Calculated properties

compound; case; method; remark; result
gaseous Rh(PF3)2; name: bis(trifluorophosphine)rhodium; ωB97M-V//ωB97X-D3(BJ); "not checked against measurements; spin-contaminated"; first vertical ionization energy 8.14 eV
gaseous Si2H5Cl; name: chlorodisilane; r2SCAN-D4//ωB97X-D3(BJ); this method's mean absolute error is over its lab check's limit; "first vertical ionization energy 10.09 eV; adiabatic electron affinity (AEA) 0.35 eV"
gaseous B(OEt)2; name: diethoxoboron; B2GP-PLYP-D3(BJ)//ωB97X-D3(BJ); not checked against measurements; "first vertical ionization energy 7.73 eV; adiabatic ionization potential 5.63 eV; vertical electron affinity (VEA) -0.12 eV; adiabatic electron affinity (AEA) 0.37 eV; anion vertical detachment energy 0.75 eV"
gaseous CHFClI; name: chlorofluoroiodomethane; ωB97M-V//ωB97X-D3(BJ); -; "first vertical ionization energy 9.93 eV; adiabatic ionization potential 9.84 eV"
gaseous ScF; name: scandium monofluoride; ωB97M-V//ωB97X-D3(BJ); "not checked against measurements; spin-contaminated; not a one-electron transition, so may not be a spectrum's first strong band"; first vertical ionization energy 6.46 eV
gaseous ZrF4(NHMe2); name: (dimethylamine)tetrafluorozirconium; ωB97M-V//ωB97X-D3(BJ); not checked against measurements; "first vertical ionization energy 11.22 eV; IP_ad (cation is a complex of weakly interacting fragments) 8.92 eV"
gaseous RuH(CO); name: carbonylhydridoruthenium; ωB97M-V//ωB97X-D3(BJ); not checked against measurements; "first vertical ionization energy 8.09 eV; adiabatic ionization potential 7.88 eV"
gaseous SbCl5; name: antimony pentachloride; PBE0-D3(BJ)//ωB97X-D3(BJ); not checked against measurements; "first vertical ionization energy 10.96 eV; adiabatic ionization potential 10.42 eV; vertical electron affinity (VEA) 2.62 eV; adiabatic electron affinity (AEA) 3.67 eV; anion vertical detachment energy 4.40 eV"